Computed values

rVV10 predicts that SnPtS2Se2 in P-3m1 (+2% biaxial strain in the (0001) plane, other dimensions held) (remark: without LO-TO splitting) has a maximum zone-center phonon frequency (no LO-TO splitting) of 288 1/cm. optPBE-vdW gives KRb3Sr4Bi4 in I4mm a formation energy from the elements of -0.7 eV atom⁻¹. PET-MAD-S 1.6+D3(BJ) (machine-learned potential) gives Al₂BP₂As in P3m1 (+0.5% biaxial strain parallel to (0001)) a mean atomic volume of 18 Å3/atom. r²SCAN+rVV10 predicts that Pb₃Si₅ in I4̄2m has a formation energy from the elements of 0.4 eV atom⁻¹. GGA-PBEsol gives AlGaBaSe₄ in P4/nbm (+1.5% biaxial strain parallel to (001)) (remark: without LO-TO splitting) a maximum zone-center phonon frequency (no LO-TO splitting) of 391 1/cm. WC gives BiAlCa₂O₆ in R3 a theoretical E_gap of 2.1 eV. HSE06 hybrid DFT gives ZnAgCuSiTe₄ in I4̄ a calculated density of 5.647 g/cm³, a mean nearest-neighbour distance of 2.596 Å, a unit cell dimension a of 6.078 Å, a c-axis length of 12.34 Å, a mean interatomic distance between copper and its 4 nearest neighbouring atoms of 2.589 Å and a mean interatomic distance between silver and its 4 nearest neighbouring atoms of 2.754 Å. HSE06 hybrid DFT predicts that HgF in I4/mmm has a theoretical E_g (direct) of 3.635 eV. HSE06 hybrid DFT gives GeS₂ in I4̄2d (at 2 GPa) a theoretical E_g (direct) of 3.867 eV. GGA-PBEsol predicts that Sc3Y2Al2N7 in R-3m has a mean atomic volume of 11 Å3/atom. DFT-LDA gives CsRbK2ZnP2 in R3m a lowest zone-centre optic mode frequency (negative when imaginary) of 36.03 1/cm. GGA-PBEsol predicts that ScBa₂O₃F in P4/nmm (-1.6% uniaxial deformation along [001]) has a theoretical E_g (direct) of 3.804 eV. r2SCAN meta-GGA predicts that TlSe-type GaInTe₂ has a mean atomic volume of 31 Å3/atom. r2SCAN meta-GGA gives In₃Ru₆TaZr₂ in Cmmm a calculated density of 10.98 g/cm³, a mean nearest-neighbour distance of 2.744 Å, a unit cell dimension a of 4.554 Å, a b lattice parameter of 13.67 Å, a c-axis length of 6.390 Å and a mean interatomic distance between tantalum and its 8 nearest neighbouring atoms of 2.733 Å. r²SCAN+SOC predicts that Au3ZnGa2 in P4/mmm (on the lattice of Ir3ZnGa2) has a D(E) averaged from about 0.2 eV below to about 0.2 eV above E_F of 0.187 states/eV per atom. r2SCAN meta-GGA predicts that Li₇O₂Cl₃ in I4/mmm has a static dielectric constant κ of 17. GGA-PBEsol gives Mo₂NbTiO₆ in R3 (remark: doubtful; without LO-TO splitting) a maximum zone-center phonon frequency (no LO-TO splitting) of 613 1/cm. SevenNet-0 (machine-learned potential) predicts that Ag₂Sr₂Se₃ in C2/m has a G_Hill of 14.70 GPa, an E_VRH of 39.42 GPa, a highest Gamma-point phonon wavenumber of the calculated cell of 153.8 1/cm, a ν_H of 0.341, a longitudinal acoustic velocity (polycrystalline average) of 3.279 km/s and a transverse wave speed c_T in a polycrystalline solid of 1.612 km/s. SCAN gives Ti₂NbCN₂ in Amm2 a D(E) averaged from about 0.2 eV below to about 0.2 eV above E_F of 0.641 states/eV per atom. HSE06 hybrid DFT gives Hf₄P in Pm3̄m a theoretical E_gap of 0.0 eV. GGA-PBEsol predicts that LiNbO3-type ZnTiO3 in R3c has a mean atomic volume of 10 Å3/atom. HSE06 hybrid DFT gives tetragonal PtS (+2.25% shear deformation between [110] and [001]) a theoretical E_gap of 1.6 eV. When PtS (tetragonal, B17, P42/mmc) is measured, the band gap is 0.64 eV (polycrystal, thermal gap, p-type). PET-OMat-S (machine-learned potential) gives Al₂SrS₄ in I422 (+1.6% biaxial strain parallel to (110)) an E_strain of 3.316 meV atom⁻¹ and an average in-plane stress (tensile positive) of 1.334 GPa. vdW-DF-cx gives NiO₂ in P6₃mc (remark: doubtful: it relaxed to a cell whose proportions differ from the given one's by over 8%) a mean atomic volume of 10 Å3/atom. vdW-DF2 predicts that hexagonal diamond Sn has a D(E) averaged from about 0.2 eV below to about 0.2 eV above E_F of 0.115 states/eV per atom. HSE06 hybrid DFT predicts that Heusler Co₂FeGe in Fm3̄m (+2.4% uniaxial deformation along [110]) has a theoretical E_gap of 0.0 eV. GGA-PBEsol gives CuRuNbMo in P2/m (at the lattice parameters of TaNbRuCu) a D(E) averaged from about 0.2 eV below to about 0.2 eV above E_F of 0.812 states/eV per atom, a Fermi-surface average of v_F of 4.081 10⁵ m/s, an unscreened plasma energy averaged over polarisation directions of 5.667 eV and a direction-averaged ρλ of 7.867 10⁻¹⁶ Ω m². rev-vdW-DF2 gives MoNbSe₃Te in P3m1 a lowest zone-centre optic mode frequency (negative when imaginary) of 21.82 1/cm. HSE06 hybrid DFT gives Heusler SnPd₂Hf (-1.6% biaxial strain parallel to (001)) a lowest zone-centre optic mode frequency (negative when imaginary) of 94.88 1/cm. r2SCAN meta-GGA gives Sc₂SbAsSe₆ in Pm a mean atomic volume of 26 Å3/atom. DFT-LDA predicts that MgZrIrIn in F-43m has a mean atomic volume of 17 Å3/atom. BLYP gives Sn₂GeSi in Pmm2 (-2.25% uniaxial deformation along [010]) a theoretical E_gap of 0.0 eV.